Simulation summary

bare (101)-oriented anatase TiO$_{2}$ substrate, ordered monolayer of the carboxylic acid C7HF5O2 (R-COOH → RCOO* + H*, R = pentafluorophenyl, H* on a surface anion), 2.07 molecules per nm², 2 per cell | rev-vdW-DF2 | number of adsorbate–surface bonds averaged over the molecules: 2 per molecule | mean bond length between adsorbate O and surface Ti: 2.08 Å
Ge (Fd$\bar{3}$m, No. 227), Pd_Ge at the perfect screw dislocation, Burgers vector 1/2⟨110⟩, line along ⟨110⟩, core structure: glide set, reconstructed with a double period, one defect per 16.1 Å of line | DFT (r2SCAN) | nearest-neighbor distance of Pd at the dislocation core, charge state 0: 2.43 Å | Löwdin Q(Pd), core site, charge state 0: 0.35 e | lowest-energy site to core center distance (q = 0): 2.9 Å | ΔV/V (Voronoi) of its most favorable site in the clean core (q = 0): 5.4 %
low-cristobalite SiO$_{2}$(101) with 4.9 Si–CH$_{3}$ per square nanometre, etch step (*O)3Si(CH3) + HF(g) → (*O)2SiF(CH3) + *OH (HF breaking the Si-O back bond), 1.63 nm² cell | HSE06-D3(BJ)//r2SCAN+rVV10 (remark: not checked against measurements) | E$_{ads}$ of the reactant (negative if bound): -0.38 eV | reaction energy ΔE$_{r}$ (product relative to isolated reactants): 0.61 eV | reaction energy E$_{rxn}$ of product formation at the best site located, referenced to infinitely separated reactants: -0.28 eV
wurtzite GaN (P63mc), B on Ga's site next to Mg on Ga's site, charge 0, C1 symmetry, local vibrational mode: the 2nd highest of 9 | DFT (r2SCAN) | Δω$_{harm}$ (¹¹B→¹⁰B at defect B): 26.9 1/cm | harmonic ¹⁴N → ¹⁵N isotope shift for an N atom 1.53 Å from the defect B atom: -6.2 1/cm
β-Si$_{3}$N$_{4}$(0001) functionalized with 6.0 NH$_{2}$ and 6.0 NH per square nanometer, reaction N-InMe2* + N2H4 → N-InMe(NHNH2)* + CH4 (co-reactant's ligand exchange; following N-H* + InMe3 → N-InMe2* + CH4; the grafted In is bonded to one N and two NH2 of the surface), 1.50 nm² cell | r2SCAN+rVV10 (remark: includes a rearrangement of the surface; other bonds change too) | zero-point energy correction to the adsorption energy before reaction: 0.00 eV
NO adsorbed on the Mo(110) surface with 2.3 preadsorbed EtCp ligands per nm², 1.75 nm² cell | rev-vdW-DF2 (remark: this method missed its lab check on clean surfaces; the clean surface's cell may differ in width) | weakening of adsorption relative to the clean surface (positive if weaker): 0.07 eV
subsurface interstitial F under the Ni/Si-terminated NiSi(010) surface, axes b < a < c, 1.7 F atoms/nm², most stable site up to 2.15 Å deep | r2SCAN+rVV10 on rescaled rev-vdW-DF2 geometries (remark: the same calculation in rev-vdW-DF2 missed its lab check on pure metals; metastable, as a structure with a displaced host atom lies lower) | absorption energy E$_{abs}$ of F referenced to HF(g) − 1/2 H$_{2}$(g) (negative when exothermic): 2.34 eV | energy relative to adsorbed F: 4.08 eV
Mg1 O1 (Fm$\bar{3}$m, No. 225), B atom occupying a Mg lattice site adjacent to a Ti atom occupying a Mg lattice site, charge +3, Cs symmetry, local vibrational mode: the 3rd highest of 4, mostly of atoms other than the defect's B | DFT (r2SCAN) | fraction of the mode's kinetic energy on an O atom 1.41 Å from the defect's B (largest fraction among 3 such atoms): 0.32 | KE(O)/KE(mode) for O at 1.41 Å from defect B (2nd highest ratio of 3 such atoms): 0.31 | fraction of the mode's kinetic energy on an O atom 1.41 Å from the defect's B (3rd largest fraction among 3 such atoms): 0.31 | fraction of the mode's kinetic energy localized on the defect's B atom: 0.04
Fd-3m diamond containing 5.5×10²¹ cm⁻³ of substitutional Ge (3.12% of all C sites), periodic array of neutral dopants, at the undoped r2SCAN lattice, no spin-orbit coupling | LAK on r2SCAN geometries (remark: not checked against measurements) | relative conduction band velocity at E$_{F}$ assuming one electron per dopant (doped over undoped, with the dopant-array band-folding correction): 0.97 | conduction-band unfolding weight at the nominal Fermi energy for one electron per impurity: 89 % | Ge character of the conduction band at the Fermi level corresponding to one electron per dopant: 6.9 % | replaced-atom character of the undoped conduction band at the energy corresponding to a filling of one electron per dopant: 3.1 %
alpha-Al2O3 (R-3c), Hf on Al's site next to a vacancy of Al, charge 0, spin 1, about C1 symmetry | DD-PBE0 on HSE06 geometries | summed spin population Σρ(Al): -0.03 electrons | summed spin population Σρ(Hf): 0.00 electrons | summed spin population Σρ(O): 2.03 electrons
conversion of [MoOF(OH)$_{3}$(H$_{2}$O)]⁻ by HF into [MoOF$_{2}$(OH)$_{2}$]⁻ plus 2 H$_{2}$O in aqueous solution | r2SCAN-D4/SMD//B3LYP-D4 with no outer waters (remark: not checked against measurements, and ωB97M-V/SMD's mean absolute error on binding constants is 9.3 log units) | decadic logarithm of K$_{eq}$ at 25 °C: 10.0
Ru (P63/mmc), Si-F pair (Si on Ru's site and F off-centre on a vacant Ru site), 96-site supercell, 3.46 Å apart, on lattice sites 3.79 Å apart, sharing 2 host neighbours, F beside 3 Ru | PBEsol on rescaled r2SCAN geometries (remark: the same calculation in r2SCAN missed its lab check on indium's pairs in Cu and Ag; may include binding to the vacancy beside F; the interaction reaches far, so further shells and periodic images may matter) | binding energy (positive for attraction): -0.018 eV